Calculated properties

beta-silicon nitride by r²SCANh => theoretical energy gap 5.8 eV [expt.: Si3N4 (amorphous): band gap 5.0 eV (298 K)]
LaPd4Pt [Cmmm, #65] by HSE12s+SOC => theoretical energy gap 0.0 eV
Al4S4TeSe [Imm2, #44] by GW (G0W0 from r²SCAN) => theoretical energy gap 4.3 eV
In2GaAl3Sb6 [P31m] by HSE06 hybrid DFT => theoretical energy gap 1.1 eV
CsRbLi4Br6 [C2/m, #12] by DD-RSH-CAM => theoretical energy gap 7.2 eV
BaSrMgB2O6 [Cm] by HISS => theoretical energy gap 7.4 eV
antimony triselenide [R-3c, #167] by DFT-LDA => theoretical energy gap 0.3 eV [expt.: Sb2Se3 (orthorhombic, Pnma): band gap 1.2 eV (0 K, approximate)]
Cs2PoI6 [I4/m] by HSE06 hybrid DFT => theoretical energy gap 2.2 eV